Simulation summary

Task: estimate the r²SCAN with HSE06 band edges + a polaron self-interaction correction result for the La_Hf defect in HfZrO₄ [P1̄] (an ordered alloy) (remark: a charge may not be stable; such peaks were too low in GaN; this method missed its lab check on levels).
Answer: emission maximum assuming radiative electron capture by a center of charge 0 3.16 eV